- β-Si3N4(0001) (OH: 6.0 nm⁻², NH: 6.0 nm⁻²), etch step (*N)2(*NH)SiF + HF(g) + HF(g) → (*N)2SiF2···*NH2 + HF(g) (HF adding across the Si-N back bond (to *NH), with a second HF as the proton's relay), 1.50 nm² cell: transition-state theory on rev-vdW-DF2//r2SCAN+rVV10 (remark: r2SCAN+rVV10 missed its lab check on barriers; a higher saddle may lie on the way; the products lie above the transition state; the surface is metastable, as it has a lower form) decadic logarithm of the barrier-crossing rate constant in s⁻¹ from the adsorbed state at 25 °C -0.8, decadic logarithm of the barrier-crossing rate constant in s⁻¹ from the adsorbed state at 250 °C 4.4, decadic logarithm of the barrier-crossing rate constant in s⁻¹ from the adsorbed state at 600 °C 7.1
- a-HfO2 (6.7 OH/nm²), (ethylcyclopentadienyl)(pyrrolyl)ruthenium adsorbed, 1.19 nm² cell, gas at 10 Pa: transition-state theory on rev-vdW-DF2//r2SCAN+rVV10 (remark: not checked against measurements; one patch of a glass that a learned potential made) log10 θ_mol,eq (fractional, non-reactive) at 250 °C -0.4
- Pt(MeCp)Me3 adsorbed on Ru(0001), with a quarter layer of O in hcp hollows (2×2), coverage 0.99 per nm², intact: r2SCAN+rVV10 (remark: partly dissociated, with a bond stretched by over 18%) net QTAIM charge of the adsorbate 0.12 e, Δφ upon adsorption -1.22 eV
- the reaction acac* + NH3* → Hacac* + NH2* on Mo(321), Hacac: acetylacetone (enol), acac: acetylacetonate: rev-vdW-DF2 (remark: not checked against measurements) energy of reaction with all species adsorbed separately -0.03 eV
- the gas-phase dissociation CH2FO → CH2F + O, parent molecule: fluoromethoxy radical: CCSD(T)//ωB97X-D3(BJ) (remark: not checked against measurements) BDE at 0 K 4.28 eV
- C15 LaNi2, r2SCAN structure: PBEsol average Fermi velocity 4.10 ×10⁵ m/s
- gas-phase reaction IrHF2 → IrF + HF: PBE0-D3(BJ) (remark: not checked against measurements; spin-orbit coupling is treated only roughly) enthalpy of reaction at 298 K 213.6 kJ mol⁻¹, entropy change of the reaction at 298 K and 1 bar 123 J/(mol K)
- hcp Os (30-31)[1-210] symmetric tilt grain boundary: RPBE (remark: not checked against measurements) work of separation (W_sep) 4.72 J m-2
- silicon (100) surface in the 2×1 reconstruction with one hydrogen atom bonded to each dimer atom, surface Si atom (bonded to H and 2 Si, and to Cl of the adsorbate; level with the adsorbate-free surface's top heavy atom; one of 2 alike) beside reacted Cl2 (split into 2 × Cl (on Si)), coverage 0.85 per nm²: PBEsol ΔSCF on r2SCAN+rVV10 geometries (remark: other products may be lower) Si 2p3/2 XPS binding energy referred to the vacuum level of the surface before adsorption and calibrated to a single measured peak 104.93 eV, binding energy offset of the silicon 2p3/2 photoemission peak from the substrate's own peak 0.94 eV
- CuAl2 [I4/mcm], randomly distributed substitutional Cu on Al sites, 11.9 per 100 lattice sites, or 18% of the Al sites: PBEsol (remark: the lattice partly rebuilt itself on relaxing; a cell changed shape, which a film might not allow) rms displacement u_rms of atoms from their lattice sites 0.24 angstrom, largest principal strain against the perfect crystal at equal volume (in any cell, uncertain by up to 2 points) 10.0 %
- a-InGaZnO4 obtained at a quenching rate of 270 K ps⁻¹, Ga atom (bonded to 4 O; 3.86 Å from the defect) at interstitial H (charge +1; as a hydroxyl; nearest metals Zn at 2.3 Å, Zn at 2.4 Å, Ga at 2.5 Å, Ga at 2.8 Å and In at 3.2 Å): HSE06 on r2SCAN geometries (remark: such values missed their lab check; a learned potential made the glass) quadrupole interaction constant C_Q of the ⁷¹Ga nucleus 11.9 MHz
- borophosphosilicate glass with three B and two P to 14 Si (modelled as Si28B6P4O75), one He atom, at one cell's lowest site, centred 3.15 Å from the nearest atom of the undisturbed glass, closest contact He to O 3.16 Å: r2SCAN on r2SCAN+rVV10 geometries (remark: not checked against measurements; the glass is a bond-switching model) incorporation energy E_inc (free-gas reference, negative means bound) -0.01 eV
- isolated neutral Kr–Cs diatomic system, lowest electronic state found, head-on collision, by centre-of-mass energy: scalar-relativistic CCSD(T) (remark: not checked against measurements) closest-approach distance at 1 eV 2.799 angstrom, closest-approach distance at 3 eV 2.454 angstrom, closest-approach distance at 10 eV 2.057 angstrom, closest-approach distance at 30 eV 1.682 angstrom, closest-approach distance at 100 eV 1.287 angstrom, closest-approach distance at 300 eV 0.969 angstrom
- isolated neutral Sr–La diatomic system, lowest electronic state found, head-on collision, by centre-of-mass energy: scalar-relativistic Hartree-Fock (remark: not checked against measurements) closest-approach distance at 1 eV 2.804 angstrom, closest-approach distance at 3 eV 2.407 angstrom, closest-approach distance at 10 eV 2.007 angstrom, closest-approach distance at 30 eV 1.656 angstrom, closest-approach distance at 100 eV 1.290 angstrom, closest-approach distance at 300 eV 0.981 angstrom
- isolated neutral He–Ag diatomic system, lowest electronic state found, spin-unrestricted: scalar-relativistic r2SCAN expectation value of the S² operator with the atoms 1.3 Å apart 0.75, expectation value of the S² operator with the atoms 1.4 Å apart 0.75, expectation value of the S² operator with the atoms 1.5 Å apart 0.75, expectation value of the S² operator with the atoms 1.6 Å apart 0.75, expectation value of the S² operator with the atoms 1.8 Å apart 0.75, expectation value of the S² operator with the atoms 2 Å apart 0.75
- Ga-doped wurtzite Al0.75Sc0.25N with Ga on 16.7% of cation sites, (0001) film at -2% biaxial strain, one quasi-random Al28Sc12Ga8N48 cell: r2SCAN (remark: the same calculation in r2SCAN+rVV10 missed its lab check) kt2 (electromechanical coupling) 6.0 %
- isolated neutral Zn–W diatomic system, lowest electronic state found, classical scattering by the repulsive part of the potential, by centre-of-mass energy: scalar-relativistic PBE0 (remark: not checked against measurements) diffusion cross-section Q⁽¹⁾ at E = 100 eV 4.40 Å², diffusion cross-section Q⁽¹⁾ at E = 300 eV 2.80 Å², diffusion cross-section Q⁽¹⁾ at E = 1000 eV 1.61 Å², diffusion cross-section Q⁽¹⁾ at E = 3000 eV 0.909 Å²
- reaction Sc(Me-amd)Cp2* → Sc(CH3NC(CH3)NCH2)Cp2* + H* on Al/Sc-terminated Al3Sc(111), Me-amd: N,N'-dimethylacetamidinate: harmonic transition-state theory on rev-vdW-DF2 (remark: this method missed its lab check on barriers) log10(kf/s⁻¹) at 200 °C 1.3, log10(kf/s⁻¹) at 300 °C 3.3, log10(kf/s⁻¹) at 400 °C 4.8, log10(k_rev/s⁻¹) at 300 °C, per site at unit coverages 2.2, log10 of the reaction probability per incident gas molecule at 300 °C -5.5
- the gas-phase dissociative electron attachment e⁻ + Ir(C2H4)2 → Ir(C2H4)⁻ + C2H4: B2GP-PLYP-D3(BJ)//ωB97X-D3(BJ) (remark: not checked against measurements; a ground state's spin is unsure) 0 K thermochemical threshold energy 1.85 eV
- GaAs [F-43m], substitutional Mn on the Ga site at the As-core 90° Shockley partial, Burgers vector 1/6⟨112⟩, line along ⟨110⟩, glide plane (111), core structure: glide set, with the double-period reconstruction, one defect per 16.0 Å of line: r2SCAN (remark: not checked against measurements) 0/-1 charge-state transition energy in the bulk crystal, away from the dislocation, referenced to the bulk valence band edge 0.11 eV
- YNiC2 [Amm2], r2SCAN structure, axes a < b < c: r2SCAN (remark: the lattice has imaginary phonons at 295 K in one or more functionals) G/A (ballistic) across (111) 0.422 ×10¹⁵ S/m²
- B segregated at the Σ5 (310)[001] symmetric tilt grain boundary in fcc Ir, most stable interstitial site, one solute atom per 0.94 nm²: r2SCAN (remark: this method missed its lab check) solute binding energy relative to an interstitial site in bulk Ir, negative if bound -1.77 eV
- the reaction Mo(NH3)(PF3)2* → Mo(NH2)(PF3)2* + H* on Mo/N-terminated β-Mo2N(001): harmonic transition-state theory on RPBE//rev-vdW-DF2 log10(kf/s⁻¹) at 200 °C 5.8, log10(kf/s⁻¹) at 300 °C 7.0, log10(kf/s⁻¹) at 400 °C 7.9, log10(k_rev/s⁻¹) at 300 °C, per site at unit coverages 2.4
- free-standing α-Ga2O3(0001) slab (corundum, R-3c) with 6 cation layers, indexed on a 5.0 × 5.0 × 13.4 Å cell, with 2 H2O taken up on each face per 22 Å² cell: one-shot HSE06 on r2SCAN+rVV10 orbitals and geometries (remark: the same calculation in r2SCAN+rVV10 missed its lab check) γ_surf (mean of both faces, relative to the crystal and free H2O at 0 K) -0.4 J m-2, ΔE per adsorbed H2O with respect to the clean film (negative when adsorption is favored) -0.974 eV